First-principles data

formula, symmetry, case, functional, remark, result
bare (0001)-oriented ruthenium surface, -, "C atom (in C2H6N; bonded to 3 H and N; one of 2 alike) of reacted Ta(NMe2)5 (split into C8H24N4Ta (on Ru) and C2H6N (on Ru)), surface coverage 0.99 nm⁻²", PBEsol ΔSCF on r2SCAN+rVV10 geometries, not checked against measurements; other products may be lower, "shift in carbon 1s binding energy from that of carbon bonded to 3 H and N in gaseous pentakis(dimethylamino)tantalum, after addition of the adsorbate-free surface's work function -0.11 eV"
clean α-Al2O3(0001), -, "C atom (in CH3Cl2Si; bonded to 3 H and Si) of reacted SiMeCl3 (split into CH3Cl2Si (on Al and O) and Cl (on Al)), surface coverage 0.73 nm⁻²", r2SCAN ΔSCF on r2SCAN+rVV10 geometries, not checked against measurements; other products may be lower, core-level C 1s binding-energy shift (relative to C bonded to 3 H and Si in gaseous SiMeCl3) -1.88 eV; initial-state part of the C 1s shift (relative to C bonded to 3 H and Si in gaseous SiMeCl3) -0.89 eV; final-state (screening) part of the C 1s shift (relative to C bonded to 3 H and Si in gaseous SiMeCl3) -0.99 eV
"hydroxylated monoclinic HfO2(001), with 7.6 bridging OH per nm²", -, "C atom (in C6H18HfN3; bonded to 3 H and N; one of 6 alike) of the adsorbed product of the step O-H* + Hf(NMe2)4 → O-Hf(NMe2)3* + HNMe2, coverage 0.95 per nm²", r2SCAN ΔSCF on r2SCAN+rVV10 geometries, not checked against measurements; the product may have lower forms, "C 1s binding energy shift relative to C bonded to 3 H and one N in gas-phase TDMAH -0.53 eV; C 1s core-level shift in the initial-state approximation, referenced to C bonded to 3 H and N in gas-phase Hf[N(CH3)2]4 0.38 eV; part of the C 1s core-level shift arising from screening of the core hole, referenced to C bonded to 3 H and N in tetrakis(dimethylamino)hafnium vapor -0.91 eV"
"bare, unpassivated (10-10) AlN", -, "C atom (in C5H7O2; bonded to H and 2 C) of reacted acetylacetone (enol) (split into C5H7O2 (on Al and N) and H (on N)), surface coverage 1.08 nm⁻²", PBEsol ΔSCF on r2SCAN+rVV10 geometries, not checked against measurements; other products may be lower, C 1s CLS vs. gaseous acetylacetone (C site bonded to H and 2 C) -1.96 eV
amorphous SiO2 with 4.1 OH groups/nm², -, "C atom (bonded to 3 H and N; one of 8 alike) of intact adsorbed Zr(NMe2)4, surface coverage 0.69 nm⁻²", PBEsol ΔSCF on r2SCAN+rVV10 geometries, "not checked against measurements; one small patch, and a learned potential made the glass; the surface is metastable, as it has a lower form; at best metastable, as a reacted form is lower", core-level shift (CLS) of C 1s relative to C with 3 H and one N as bonded neighbours in the isolated Zr(NMe2)4 molecule -0.31 eV
(2×2) phase of fcc-site O on Ir(111) at 1/4 ML coverage, -, "C atom (in C4F5; bonded to F and 2 C, and to Ir of the surface; one of 2 alike) of reacted hexafluorobutadiene (split into F (on Ir) and C4F5 (on Ir and O)), surface coverage 0.98 nm⁻²", r2SCAN ΔSCF on r2SCAN+rVV10 geometries, not checked against measurements; other products may be lower, "core-level C 1s binding-energy shift (relative to C bonded to 2 C and F in gaseous C4F6, after adding the adsorbate-free surface's work function) -2.89 eV; initial-state part of the C 1s shift (relative to C bonded to 2 C and F in gaseous C4F6, after adding the adsorbate-free surface's work function) 0.58 eV; final-state (screening) part of the C 1s shift (relative to C bonded to 2 C and F in gaseous C4F6, after adding the adsorbate-free surface's work function) -3.47 eV"
bare (110)-oriented molybdenum surface, -, "C atom (bonded to H and 2 C, and to Mo of the surface; C-C 1.43 to 1.46 Å, C-surface Mo 2.25 Å; one of 2 alike) of intact adsorbed benzotriazole, surface coverage 0.89 nm⁻²", PBEsol ΔSCF on r2SCAN+rVV10 geometries, not checked against measurements, "core-level C 1s binding-energy shift (relative to C bonded to H and 2 C in gaseous benzotriazole, 1.38 and 1.41 Å from its heavy neighbours, after adding the adsorbate-free surface's work function) -1.57 eV"
"amorphous Si3N4 (NH2: 4.3 nm⁻², NH: 4.3 nm⁻²)", -, "C atom (bonded to 2 H, N and C) of intact adsorbed BuNH2, surface coverage 0.86 nm⁻²", HSE06 ΔSCF on r2SCAN+rVV10 geometries, "not checked against measurements; one small patch, and a learned potential made the glass; the surface is metastable, as it has a lower form; a bond of the surface opens", "core-level C 1s binding-energy shift (relative to C bonded to 2 H, N and C in gaseous BuNH2) -0.19 eV"
bare (110)-oriented tungsten surface, -, "C atom (in CO; bonded to O, and to 4 W of the surface) of reacted CO2 (split into CO (on W) and O (on W)), surface coverage 0.88 nm⁻²", PBEsol ΔSCF on r2SCAN+rVV10 geometries, not checked against measurements; other products may be lower, "ΔE_B(C 1s) relative to C bound to 2 O in CO2(g), with the adsorbate-free work function φ added to the Fermi-referenced E_B -7.55 eV"
clean C54-TiSi2(001) slab, -, "C atom (in C4F3; bonded to F and 2 C) of reacted hexafluorobutadiene (split into C4F3 (on Si and Ti) and 3 × F (on Ti)), surface coverage 0.64 nm⁻²", RPBE ΔSCF on r2SCAN+rVV10 geometries, "not checked against measurements; the thin slab distorts; the surface is metastable, as it has a lower form; other products may be lower", "core-level C 1s binding-energy shift (relative to C bonded to 2 C and F in gaseous C4F6, after adding the adsorbate-free surface's work function) -4.19 eV"
bare (0001)-oriented cobalt surface, -, "C atom (bonded to 3 H and C) of intact adsorbed EtSH, surface coverage 1.19 nm⁻²", PBEsol ΔSCF on r2SCAN+rVV10 geometries, "not checked against measurements; at best metastable, as a reacted form is lower; the hole is probably overscreened in this small cell", "core-level C 1s binding-energy shift (relative to C bonded to 3 H and C in gaseous EtSH, after adding the adsorbate-free surface's work function) -0.59 eV"
bare amorphous InGaZnO4, -, "C atom (in C2H5O; bonded to 2 H, O and C) of reacted Si(OEt)4 (split into C6H15O3Si (on O and Zn) and C2H5O (on Zn)), coverage 0.86 per nm²", r2SCAN ΔSCF on r2SCAN+rVV10 geometries, "not checked against measurements; one small patch, and a learned potential made the glass; other products may be lower", "core-level C 1s binding-energy shift (relative to C bonded to 2 H, O and C in gaseous Si(OEt)4) -0.13 eV; initial-state part of the C 1s shift (relative to C bonded to 2 H, O and C in gaseous Si(OEt)4) 0.95 eV; final-state (screening) part of the C 1s shift (relative to C bonded to 2 H, O and C in gaseous Si(OEt)4) -1.08 eV"
bare TiN(100), -, "C atom (bonded to 2 H and 2 C; one of 2 alike) of intact adsorbed BuNH2, coverage 0.86 per nm²", r2SCAN ΔSCF on r2SCAN+rVV10 geometries, not checked against measurements; the hole is probably overscreened in this small cell, "core-level C 1s binding-energy shift (relative to C bonded to 2 H and 2 C in gaseous BuNH2, 1.52 and 1.52 Å from its heavy neighbours, after adding the adsorbate-free surface's work function) -1.32 eV; final-state (screening) part of the C 1s shift (relative to C bonded to 2 H and 2 C in gaseous BuNH2, 1.52 and 1.52 Å from its heavy neighbours, after adding the adsorbate-free surface's work function) -1.98 eV"
CuAu-I ordered InGaAs2, No. 115, "carbon-carbon pair (C_As–C_As), In and Ga in alternate (001) planes (the real alloy is mostly random), charge +2, atom: C with 1 C at 1.26 Å and 1 Ga at 2.03 Å, part of the defect", r2SCAN ΔSCF, such values missed their lab check; one k-point can split like atoms by about 0.3 eV, "C 1s XPS chemical shift vs. C on the As site (q = -1) 1.64 eV; initial-state component of the C 1s XPS chemical shift, referenced to carbon substituting for arsenic in the -1 charge state 1.04 eV; final-state component of the C 1s CLS (vs. C_As with q = -1) 0.60 eV"
hydrogen-passivated Si(100)-2×1 surface with a single H on every dimer atom, -, "C atom (in C5H13AlO; bonded to 3 H and C; one of 2 alike) of reacted AlMe2(OiPr) (inserted into a surface Si-Si bond), surface coverage 0.85 nm⁻²", HSE06 ΔSCF on r2SCAN+rVV10 geometries, not checked against measurements; other products may be lower, chemical shift of the C 1s binding energy against C with 3 H and one C as neighbours in the free AlMe2(OiPr) molecule -0.39 eV
"clean, distorted cubic TaN(100) surface", -, "C atom (in C5H7O; bonded to 2 C, and to Ta of the surface) of reacted acetylacetone (enol) (split into C5H7O (on Ta) and OH (on Ta)), surface coverage 0.65 nm⁻²", RPBE ΔSCF on r2SCAN+rVV10 geometries, "not checked against measurements; the thin slab distorts; the surface is metastable, as it has a lower form; the slab is probably too thin, so it may be 0.4 eV off; other products may be lower", "core-level C 1s binding-energy shift (relative to C bonded to O and 2 C in gaseous Hacac, 1.31, 1.38 and 1.49 Å from its heavy neighbours, after adding the adsorbate-free surface's work function) -6.72 eV"